formula & symmetry & case & method & result \\
\hline
orthorhombic CCr$_3$P & Cmcm, orthorhombic & - & DFT-r2SCAN & largest sphere-integrated spin magnetic moment 2.25 μ_B \\
Rb3K2TlCl6 & C2/m & - & r2SCAN+rVV10 & minimum K–Cl interatomic distance 3.14 Å; minimum Tl–Cl interatomic distance 3.19 Å; minimum Rb–Cl interatomic distance 3.23 Å \\
monoclinic Ir$_4$SiSn$_3$ & Pm, monoclinic & 193Ir Mössbauer spectrum & DFT-r2SCAN & site-averaged isomer shift δ$_{IS}$ (rel. to Ir metal) -0.34 mm/s \\
orthorhombic Se$_5$Sr$_2$Te & P2$_1$2$_1$2, orthorhombic & - & r2SCAN+rVV10 & number of electrons in occupied 5s states per Te atom 1.9; tellurium 5s band centre (filled states only, valence band top at zero) -11.72 eV; number of electrons in occupied 5p states per Te atom 3.2; number of electrons in occupied 4p states per Se atom 4.8; selenium 4p band centre (filled states only, valence band top at zero) -2.21 eV \\
triclinic Ag$_2$BaSSnTe$_3$ & P1, triclinic & - & r2SCAN+rVV10 & energy separation between the two highest valence bands 0.99 eV \\
rhombohedral Li$_8$NpS$_6$ & R$\bar{3}$, rhombohedral & - & DFT-r2SCAN & calculated minimum direct energy gap 1.59 eV; bandgap calculated with spin–orbit coupling (SOC) 1.45 eV \\
tetragonal As$_3$CuZr$_2$ & P$\bar{4}$m2, tetragonal & - & DFT-r2SCAN & ħω_p (intraband, unscreened) 4.04 eV; minimum Drude plasma frequency over polarization directions 2.11 eV; lowest-energy plasmon 18.36 eV; fraction of incident sunlight absorbed by an opaque specimen 47 %; daylight transmittance of a 10 nm film 29 %; hyperbolic window width 0.00 eV \\
Rb3(O2)F5 & Cc & - & r2SCAN shifted to the HSE06 gap & 589 nm refractive index for polarization 14° off the c-axis 1.38; n(589 nm) at 32° from the a axis 1.41; b-axis refractive index at 589 nm 1.58 \\
Pd8In2Se & P4/mmm & - & DFT-r2SCAN & imaginary part of the interband dielectric function at 0.5 eV 44; imaginary part of the interband dielectric function at 0.75 eV 69; imaginary part of the interband dielectric function at 1 eV 62; imaginary part of the interband dielectric function at 1.25 eV 50; imaginary part of the interband dielectric function at 1.5 eV 38; imaginary part of the interband dielectric function at 2 eV 22 \\
orthorhombic BeRbSe$_3$V & Cmcm, orthorhombic & - & DFT-r2SCAN & hole mass along the a-axis 0.39 m₀; hole mass parallel to the c-axis 2.1 m₀ \\
monoclinic C$_9$H$_{13}$Cl$_2$NO$_2$ & P2$_1$, monoclinic & - & r2SCAN+rVV10 shifted to the HSE06 gap & direct absorption edge (α = 1 μm⁻¹) 4.74 eV; calculated absorption edge offset above E$_g$ 0.04 eV; direct absorption edge (α = 10 μm⁻¹) 5.54 eV; α$_{dir}$(589 nm) 0.00 per μm; theoretical maximum power conversion efficiency of a 0.5 μm thick solar cell from direct absorption 0.0 % \\
tetragonal InO$_8$P$_2$Sc & I$\bar{4}$m2, tetragonal & - & DFT-r2SCAN & conduction-band effective mass parallel to the ab plane 0.49 m₀; electron effective mass along the c axis 0.77 m₀ \\
Ce2CI2 & R-3m & - & r2SCAN+rVV10 & Ce spin moment magnitude (with SOC) 0.78 μ_B; C spin moment magnitude (with SOC) 0.18 μ_B; net spin magnetic moment including spin–orbit interaction 1.86 μB per formula unit \\
tetragonal CLa$_2$SnSr & P4/mmm, tetragonal & - & DFT-r2SCAN & imaginary part of the interband dielectric function at 0.5 eV 24; imaginary part of the interband dielectric function at 0.75 eV 17; imaginary part of the interband dielectric function at 1 eV 16; imaginary part of the interband dielectric function at 1.25 eV 15; imaginary part of the interband dielectric function at 1.5 eV 14; imaginary part of the interband dielectric function at 2 eV 12 \\
monoclinic Bi$_2$NpTe$_6$Tl$_3$ & C2/m, monoclinic & - & r2SCAN+rVV10 & minimum Bi–Te interatomic distance 3.14 Å; minimum Np–Te interatomic distance 3.16 Å; minimum Tl–Te interatomic distance 3.41 Å \\
Ca8AsP3Br4 & R-3m & - & r2SCAN+rVV10 & volume per atom 27 Å^3/atom \\